Computed values

crystal; space group; system; method; IP [eV]
hexagonal AlTe; P63/mmc, hexagonal; (0001) facet; r2SCAN+rVV10; 5.23
monoclinic As2TeS2; P21/c, monoclinic; (010) facet; r2SCAN+rVV10; 5.60
SrIn2O4; Pnma; (100) surface; r2SCAN; 3.43
monoclinic SnBaO2; P21/c, monoclinic; (010) facet; r2SCAN; 3.56